DFT results

cluster of 5 Mo atoms on Ta(110) (lowest-energy 3D or upright configuration) was studied in r2SCAN+rVV10, where its minimum intra-cluster Mo-Mo bond length equals 2.33 Å, its shortest interatomic distance to Ta in the surface equals 2.48 Å, its total Bader charge of the cluster equals -1.33 e, its cluster net spin magnetic moment from Hirshfeld analysis equals 0.0 μ_B and its E_adh (vs. isolated cluster at its as-adsorbed geometry, positive if bound) equals 17.88 eV.
a 5-atom Mo cluster on bare Si0.5Ge0.5(100), with buckled dimers (p(2×2)) (lowest-energy flat-lying configuration) was studied in r2SCAN+rVV10 (remark: may include a change of the surface itself; the flat form isn't level), where its minimum intra-cluster Mo-Mo bond length equals 2.39 Å, its shortest interatomic distance to Si in the surface equals 2.44 Å, its total Bader charge of the cluster equals 1.32 e, its cluster net spin magnetic moment from Hirshfeld analysis equals 0.6 μ_B and its E_adh (vs. isolated cluster at its as-adsorbed geometry, positive if bound) equals 13.26 eV.